DFT results

AlH₆NaOs (space group F4̄3m, no. 216) by r2SCAN+rVV10 → density 5.89 g/cm³, energy above competing phases 87 meV/atom, cohesive energy 3.21 eV/atom
LuSe₄Th (space group P4mm, no. 99) by optB86b-vdW → density 8.47 g/cm³, energy above competing phases 150 meV/atom, states at Fermi level 0.34 per eV per atom
L12 scandium trialuminide (space group Pm3̄m, no. 221) by r2SCAN meta-GGA → density 3.07 g/cm³, energy above competing phases -81 meV/atom, cohesive energy 4.18 eV/atom, states at Fermi level 0.31 per eV per atom [experiment: density 3.032 g/cm³ (X-ray density)]
O₁₃P₃Sn₄Y (space group P6₃, no. 173) by r2SCAN+rVV10 → density 4.94 g/cm³, energy above competing phases 84 meV/atom, cohesive energy 5.41 eV/atom
TaO2I (space group Cmcm) by vdW-DF-cx → density 7.43 g/cm³
B₄GaTa₃ (space group P6̄m2, no. 187) by r2SCAN meta-GGA → density 12.25 g/cm³, energy above competing phases 57 meV/atom, cohesive energy 7.10 eV/atom, states at Fermi level 0.29 per eV per atom
ClIK (space group I4/mmm, no. 139) by r2SCAN+rVV10 → density 3.10 g/cm³, cohesive energy 2.72 eV/atom
BaBiNa₅Pb (space group R3m, no. 160) by r2SCAN+rVV10 → density 4.68 g/cm³, energy above competing phases 54 meV/atom, cohesive energy 2.12 eV/atom, states at Fermi level 0.00 per eV per atom